First-principles data

We ran DFT (r2SCAN) on ordered In₀.₆Al₀.₄Sb (112̄0) (space group R3m, No. 160) (9.0 Å thick film) and found that its electron affinity is 3.88 eV.
When KCN (010) (space group Cc, No. 9) (4.4 Å thick film) is calculated with hybrid DFT (HSE06), the electron affinity is 0.62 eV.